Calculated properties

SrIr2O6 (space group P-31m), under +5.4% shear between [11-20] and [1-100] by M06-SX -> largest single-site spin moment (m_max) 0.001 μ_B
Rb4Sn3GeSb2Bi2 (space group Cm) by PET-OMat-S+D3(BJ) (machine-learned potential) -> bulk modulus 23 GPa